Crystal & Case & Functional & Remark & Shortest Al-N bond distance [Å] & Longest Al–N bond length [Å] & Aluminum–carbon bond distance to the adsorbate [Å] \\
\hline
bare AlN(10-10) surface & surface Al atom (bonded to 3 N, and to C of the adsorbate; 0.1 Å above the adsorbate-free surface's top heavy atom) beside the adsorbed product of the step ZnEt2 → ZnEt* + Et*, coverage 1.08 per nm² & r2SCAN+rVV10 & the product may have lower forms & 1.90 & 1.91 & 2.01 \\